At the GGA-PBE level, Ba2SrO3 (space group P-3m1) (at 4 GPa) shows a static dielectric constant of 32.0.
According to GGA-PBEsol, MgBe₂N₂ (space group P3̄m1) has a static dielectric constant of 11.7.
According to GGA-PBEsol, GaInAlN₃ (space group C2/m) has a static dielectric constant of 43.3.
At the GGA-PBE level, Li3As (space group P6/mmm) (remark: doubtful) shows a static dielectric constant of 8.2.